Calculations on Hf6HgBiPb (P-6) with DFT (PBEsol) yield a mean density of states in a window of roughly ±0.4 eV centred on EF of 0.635 states/eV per atom.
Calculations on VW₈ (I4/mmm) with DFT (PBEsol) yield a mean density of states in a window of roughly ±0.2 eV centred on EF of 0.426 states/eV per atom, an arithmetic mean of the Voigt and Reuss shear moduli of 148.4 GPa, a Young's modulus (Voigt–Reuss–Hill average) of 383.8 GPa, a c11 of 530.0 GPa, a c12 of 200.4 GPa and a c13 of 198.2 GPa.
Calculations on Hf₃Si(100) surface (I4/mmm) (6.2 Å film) with DFT (PBEsol) yield a mean density of states in a window of roughly ±0.2 eV centred on EF of 1.224 states/eV per atom.
Calculations on Sr_Rb in Rb₂LiInF₆ (Fm3̄m) (1 in 8) with HSE06 hybrid DFT (remark: doubtful: the moment doesn't fit the electron count, so bands are partly filled on this k-mesh) yield a theoretical largest energy gap near the Fermi level of 7.144 eV, a theoretical energy gap between occupied and unoccupied states of 0.000 eV, a total spin moment ms of the cell of 0.750 Bohr magnetons and a max. atomic spin moment ms of 0.036 Bohr magnetons.
With DFT-LDA, we obtain for a free-standing 2D crystal of ordered W₀.₂Mo₀.₈Se₂ (Cm) (1 layer) (remark: doubtful: it includes the strain energy of another functional's geometry) a ΔHf of -0.59 eV per atom.
Calculations on Sr2RuCuO6 (R3) with optB88-vdW (remark: doubtful: it includes the strain energy of another functional's geometry) yield a ΔHf of -2.04 eV per atom.
Calculations on ordered Zn₀.₅Cd₀.₂₅Hg₀.₂₅Te (I4̄2m) with r2SCAN meta-GGA yield an electron effective mass m* of 0.07 mₑ.
Calculations on a free-standing 2D crystal of ordered Sn₀.₅Ge₀.₅S₀.₅Te₀.₅ (Pm) (2 layers) with HISS yield a theoretical minimum vertical band gap of 1.136 eV and a hole effective mass (harmonic mean over directions) of 0.192 mₑ.
Calculations on Ir₃Co₁₁ (P6̄m2) with MACE-MPA-0 (machine-learned potential) yield an arithmetic mean of the Voigt and Reuss shear moduli of 114.7 GPa, a Young's modulus (Voigt–Reuss–Hill average) of 296.9 GPa, a c11 of 447.7 GPa, a c12 of 183.1 GPa, a c13 of 130.1 GPa and a c33 of 397.0 GPa.
Calculations on Mo₂AlC(112̄0) surface (R3m) (7.5 Å film) with DFT (PBEsol) yield a mean density of states in a window of roughly ±0.2 eV centred on EF of 0.719 states/eV per atom.
Calculations on At2BrCl5 (Cm) with HSE06+D3(BJ) (remark: doubtful: it relaxed to a cell whose proportions differ from the given one's by over 8%) yield a ΔHf of -0.49 eV per atom.
With r2SCAN+D3(BJ), we obtain for CaZn2 (P63/mmc) a mean density of states in a window of roughly ±0.4 eV centred on EF of 0.415 states/eV per atom.
With PBEsol+SOC, we obtain for Ti_Sc in ScAgSe₂ (P3̄m1) (1 in 9) a total spin moment ms of the cell of 0.918 Bohr magnetons, a max. atomic spin moment ms of 0.630 Bohr magnetons and a maximum absolute local orbital moment of 0.033 Bohr magnetons.
With r2SCAN meta-GGA, we obtain for a thin (100)-oriented layer of Sc₂ZrIn (about 13 Å thick ({110} on the underlying tetragonal axes)) a mean density of states in a window of roughly ±0.2 eV centred on EF of 1.430 states/eV per atom.
Calculations on WCu₄Al₃(110) surface (P4/mmm) (5.8 Å film) with DFT (PBEsol) yield a WF of 4.52 eV.
With HSE06 hybrid DFT, we obtain for Ru_Zn in orthorhombic ZnSiN₂ (Pna2₁) (25% Ru) (remark: doubtful) a theoretical largest energy gap near the Fermi level of 0.821 eV.
Calculations on CoCu (P3m1) with optB86b-vdW yield a mean density of states in a window of roughly ±0.4 eV centred on EF of 0.738 states/eV per atom, a spin polarization ratio near the Fermi energy of -50.95 % and a max. atomic spin moment ms of 1.617 Bohr magnetons.
Calculations on Y₂MnGa₃ (P6₃/mmc) with PBEsol+DMFT yield a largest screened d-shell local moment in the paramagnetic phase of 3.176 Bohr magnetons and a largest instantaneous d-shell moment m_inst of 3.420 Bohr magnetons.
Calculations on neutral Ru_Ti in K₂TiRuO₆ (Fm3̄m) (40-atom cell, from the pure elements) with PET-MAD-S 1.6 (machine-learned potential) yield a formation energy E_f of 6.97 eV.
Calculations on neutral V_Zn (site 3 of 3) in Zn₁₂In (C2/m) (26-atom cell) with DFT (PBEsol) yield a mean density of states in a window of roughly ±0.4 eV centred on EF of 0.335 states/eV per atom.
Calculations on Pt₂Cu (I4/mmm) with LDA+SOC yield a mean density of states in a window of roughly ±0.2 eV centred on EF of 0.971 states/eV per atom and a Fermi-surface average of vF of 3.623 10⁵ m/s.
With r2SCAN+SOC, we obtain for the (101) surface of Sc5IrPt4 (P4/mmm) (12.8 Å film) (remark: doubtful) a mean density of states in a window of roughly ±0.2 eV centred on EF of 0.493 states/eV per atom.
With r2SCAN meta-GGA, we obtain for CaSn₃GeO₉ (C2) an electron effective mass m* of 0.33 mₑ.
Calculations on ordered Mg₀.₅Cd₀.₅S(010) surface (Pna2₁) (4.1 Å film) with TPSS yield a conduction band minimum below the vacuum level of 3.29 eV.